Computed values

rev-vdW-DF2 predicts that MoSnSe$_{4}$ (P$\bar{6}$m2, no. 187) (on the lattice of MoReSe4) has a mean distance to the nearest neighbour of 2.652 Å and a mean distance from the Sn site to its 6 nearest neighbours of 2.777 Å. PBE+D3(BJ) gives WSSe (P-6m2) a mean distance to the nearest neighbour of 2.473 Å, a lattice constant a of 3.214 Å, a lattice constant c of 12.46 Å and a mean distance from the W site to its 6 nearest neighbours of 2.473 Å.